We ran GGA-PBE on HfZrSi2O8 (Pmmm, no. 47) and found that its calculated band-gap energy is 1.81 eV.

We ran PBE+U on K2Nb4Cr2O13 (C2/m, no. 12) and found that its a is 16.51 angstrom, its b is 3.970 angstrom, its c is 9.821 angstrom and its angle β between the conventional lattice vectors a and c is 102.2 deg.

When In2Ga5AlP8 (P3m1, no. 156) (uniaxial strain ε = +3% along [1-100]) is calculated with PBEsol+D3, the calculated min. direct gap is 0.440 eV.

We ran GGA-PBE on CaSrZr2O6 (Cmmm, no. 65) and found that its crystal density is 4.861 g/cc, its mean nearest-neighbor separation is 2.194 angstrom, its a is 8.111 angstrom, its b is 8.180 angstrom, its c is 4.182 angstrom and its closest interatomic contact involving zirconium is 2.091 angstrom.

When KLaTi2O6 (Pmm2, no. 25) (+1.8% shear, axes [001] and [010]) is calculated with GGA-PBE (remark: doubtful), the mh* (harmonic average over directions) is 1.165 m_e.

When LiGaO2 (P63/mmc) is calculated with GGA-PBE (remark: without LO-TO splitting), the maximum zone-center phonon frequency (no LO-TO splitting) is 921 cm-1.

We ran GGA-PBEsol on Co3NiSi8 (Pm-3m, no. 221) and found that its V/N is 12.6 Å³ per atom.

When SnSeTe (P63mc) is calculated with PBE+D3(BJ), the frequency of the lowest Γ-point optical mode (negative values denote imaginary frequencies) is -52.54 cm-1.